Formula	Symmetry	System	Method	Remark	Result
MgZn3Se4	P-43m	Gd on Zn's site, an ordered alloy	r2SCAN meta-GGA	-	net atomic charge of Gd from Bader analysis, defect charge state +1 1.85 e
clean GaP(001)-2×4 mixed-dimer model	-	reaction Zn(C2H5)2(g) → ZnC2H5* + C2H5* (dissociative adsorption; ZnC2H5 goes to the P atom and C2H5 to the Ga atom) at the two atoms of one dimer (bare Ga and bare P), 2.36 nm² cell	r2SCAN+rVV10	-	change in the outward cell dipole on forming the adsorbed products, relative to the surface before the step 0.22 e Å
Pd	Fm$\bar{3}$m	F$_{i}$ migration	r2SCAN+rVV10 on rescaled r2SCAN geometries	not checked against measurements; run without spin, though r2SCAN would give the crystal moments	activation barrier for 3D migration neglecting zero-point vibrational energy 0.25 eV; 3D diffusion barrier with r2SCAN zero-point correction 0.24 eV
SiO$_2$/4H-SiC(11$\bar{2}$0) interface	-	C atom (bonded to 1 H at 1.09 Å and 3 Si at 1.79 to 1.84 Å; bonded to the added H; 1.0 Å into the 4H-SiC from the interface) at N on C's site with added H (charge 0; 2.1 Å into the 4H-SiC from the interface) in a stack	HSE06 ΔSCF	atoms' shifts narrowly missed their lab check; one small model of the interface	C 1s binding energy shift with respect to the same atom without the defect -1.67 eV
fourth transition state in the aqueous cleavage of the Si-N bond of SiCl(OH)2-NHSiH3 (a cluster model of nitride with leftover Cl) by HF with H3PO4	-	3 further explicit waters, etchant at 1 mol/L, its parts already together, associative path; at this point: Si-O breaks	ωB97M-V/SMD//B3LYP-D4	-	bond order (Wiberg) of the Si–N linkage to the departing fragment 0.50; IAO charge on the central Si atom 1.73 e; partial charge on the leaving nitrogen from intrinsic atomic orbital analysis -0.93 e
Mg substituting for Cu at the Σ5 (310)[001] symmetric tilt grain boundary in θ-CuAl2	-	1.1 solute atoms per nm²	r2SCAN meta-GGA	not checked against measurements; may include another fault beside the boundary	segregation energy from the same sort of site in bulk CuAl$_2$ (negative if bound) at the most stable site -0.26 eV
4H-SiC	P63mc	Al on Si's site next to B on C's site, in its lowest form at each charge	HSE06 hybrid DFT	not checked against measurements	relaxation volume at charge -1, Fermi level at the top of the valence band 8.4 Å^3; Ω$_{rel}$ for q = -1 with E$_F$ at the conduction-band minimum 8.0 Å^3; dΔE_f/dε for (001) in-plane biaxial strain (positive in tension), q = -1, ε$_F$ = 0 at the VBM -160 meV/%; lowest slope of formation energy vs. tensile strain among defect orientations, uniaxial stress along [100], charge -1, Fermi level at the valence band maximum -106 meV/%; strain coefficient of the formation energy (tension positive) for uniaxial loading along [100] with free lateral relaxation, most positive over orientations, charge -1, Fermi level at E$_V$ -42 meV/%
Ta$_2$C	P$\bar{3}$m1	Mg$_{Ta}$ center, rich limits set by the pure elements or spontaneous vacancies, ignoring other compounds	optB86b-vdW on r2SCAN geometries	not checked against measurements	Mg impurity formation energy in the Ta-rich limit, referenced to bulk Mg 2.36 eV; Mg impurity formation energy in the C-rich limit, referenced to bulk Mg 1.36 eV